Br6KNaSr2 (R3, #146) by DFT (PBEsol) → single-crystal elastic constant C13 14.79 GPa, single-crystal elastic constant C33 22.68 GPa, single-crystal elastic constant C44 7.88 GPa, ν_VRH 0.353, isotropic aggregate VP 2.824 km s⁻¹, transverse wave speed cT in a polycrystalline solid 1.347 km s⁻¹
KS2Sb (P-3m1, #164) by DFT (PBEsol) → single-crystal elastic constant C13 24.41 GPa, single-crystal elastic constant C33 77.01 GPa, single-crystal elastic constant C44 21.81 GPa, ν_VRH 0.272, isotropic aggregate VP 4.507 km s⁻¹, transverse wave speed cT in a polycrystalline solid 2.522 km s⁻¹
Ge2NiPtTi2 (R3m, #160) by DFT (PBEsol) → single-crystal elastic constant C13 104.4 GPa, single-crystal elastic constant C33 285.9 GPa, single-crystal elastic constant C44 70.69 GPa, ν_VRH 0.303, isotropic aggregate VP 5.508 km s⁻¹, transverse wave speed cT in a polycrystalline solid 2.927 km s⁻¹
Al2Br6Pb (R3, #146) by DFT (LDA) → single-crystal elastic constant C13 5.61 GPa, single-crystal elastic constant C33 24.29 GPa, single-crystal elastic constant C44 4.54 GPa, ν_VRH 0.283
AsGa4PSb2 (I-4, #82) by DFT (PBEsol) → single-crystal elastic constant C13 45.00 GPa, single-crystal elastic constant C33 97.68 GPa, single-crystal elastic constant C44 49.25 GPa, ν_VRH 0.245, calculated Vickers hardness (empirical relation) 5.826 GPa, isotropic aggregate VP 4.647 km s⁻¹
AgCY2 (R-3m, #166) by DFT (PBEsol) → single-crystal elastic constant C13 58.86 GPa, single-crystal elastic constant C33 114.6 GPa, single-crystal elastic constant C44 34.13 GPa, Drude plasma energy ħω_p averaged over directions 3.524 eV, Drude ħω_p (ab-plane component) 3.891 eV, c-axis Drude plasma frequency 2.640 eV
Al3Co (P4/mmm, #123) by DFT (PBEsol) → single-crystal elastic constant C13 66.10 GPa, single-crystal elastic constant C33 157.9 GPa, single-crystal elastic constant C44 10.30 GPa, Drude plasma energy ħω_p averaged over directions 6.224 eV, Drude ħω_p (ab-plane component) 6.245 eV, c-axis Drude plasma frequency 6.183 eV
CuGa3P2Se2 (P-4m2, #115) by WC → single-crystal elastic constant C13 59.45 GPa, single-crystal elastic constant C33 111.3 GPa, single-crystal elastic constant C44 46.53 GPa, ν_VRH 0.290, isotropic aggregate VP 5.108 km s⁻¹, transverse wave speed cT in a polycrystalline solid 2.777 km s⁻¹
Cl4Cu2Zn (I-42m, #121) by DFT (PBEsol) → single-crystal elastic constant C13 21.39 GPa, single-crystal elastic constant C33 35.65 GPa, single-crystal elastic constant C44 15.97 GPa, ν_VRH 0.312, isotropic aggregate VP 3.185 km s⁻¹, transverse wave speed cT in a polycrystalline solid 1.666 km s⁻¹
MgSc2Sn (P4/mmm) by hybrid DFT (HSE06) → single-crystal elastic constant C13 54.37 GPa, single-crystal elastic constant C33 97.18 GPa, single-crystal elastic constant C44 59.34 GPa, ν_VRH 0.242, isotropic aggregate VP 5.325 km s⁻¹, transverse wave speed cT in a polycrystalline solid 3.107 km s⁻¹
MnVZn (I4mm, #107) by DFT (PBEsol) → single-crystal elastic constant C13 130.0 GPa, single-crystal elastic constant C33 227.8 GPa, single-crystal elastic constant C44 65.56 GPa, ν_VRH 0.308, isotropic aggregate VP 6.143 km s⁻¹, transverse wave speed cT in a polycrystalline solid 3.234 km s⁻¹
AlMo2W (P4/mmm, #123) by DFT (r2SCAN) → single-crystal elastic constant C13 189.6 GPa, single-crystal elastic constant C33 350.5 GPa, single-crystal elastic constant C44 91.23 GPa, ν_VRH 0.337, isotropic aggregate VP 5.699 km s⁻¹, transverse wave speed cT in a polycrystalline solid 2.824 km s⁻¹